GaSi2As (space group P3m1) by DFT (r2SCAN) => density ρ 3.89 g/cm3, E$_{hull}$ (compound itself excluded from the hull) 33 meV per atom, cohesive energy (E$_{coh}$) 3.95 eV atom⁻¹
LaAl$_3$P$_4$ (space group Ama2) by DFT (r2SCAN) => density ρ 3.36 g/cm3, E$_{hull}$ (compound itself excluded from the hull) 291 meV per atom, cohesive energy (E$_{coh}$) 4.25 eV atom⁻¹
Mg(BF$_4$)F (space group C2/c) by r2SCAN+rVV10 => density ρ 2.75 g/cm3, E$_{hull}$ (compound itself excluded from the hull) 17 meV per atom, cohesive energy (E$_{coh}$) 5.21 eV atom⁻¹
ReAl$_4$ (space group Im$\bar{3}$m) by DFT (r2SCAN) => density ρ 5.03 g/cm3, cohesive energy (E$_{coh}$) 4.50 eV atom⁻¹, density of states at the Fermi energy 0.429 per eV per atom [lab value: ReAl4 (phase not stated): density = 6.485 g/cm³ (X-ray)]
BiTe$_2$ (space group P$\bar{3}$m1) by DFT (r2SCAN) => density ρ 7.57 g/cm3, E$_{hull}$ (compound itself excluded from the hull) 142 meV per atom, cohesive energy (E$_{coh}$) 2.36 eV atom⁻¹, density of states at the Fermi energy 0.74 per eV per atom
scandium oxybromide (ScOBr) (space group Pmmn) by DFT (r2SCAN) => density ρ 3.73 g/cm3, E$_{hull}$ (compound itself excluded from the hull) -39 meV per atom, cohesive energy (E$_{coh}$) 5.78 eV atom⁻¹
LiSi$_8$ (space group Cm) by DFT (r2SCAN) => density ρ 2.33 g/cm3, cohesive energy (E$_{coh}$) 4.26 eV atom⁻¹, density of states at the Fermi energy 0.269 per eV per atom
WMnSb (space group F$\bar{4}$3m) by DFT (r2SCAN) => density ρ 11.84 g/cm3, E$_{hull}$ (compound itself excluded from the hull) 413 meV per atom, cohesive energy (E$_{coh}$) 4.32 eV atom⁻¹